Calculated properties

With r2SCAN, we obtain for an extra Ag atom in amorphous silicon oxycarbide with 9% C and no H (charge 0, mean over cells' lowest sites) (remark: this method missed its lab check; the glass is a bond-switching model) a d_min(Ag–X), X = any neighbouring atom of 2.79 Å.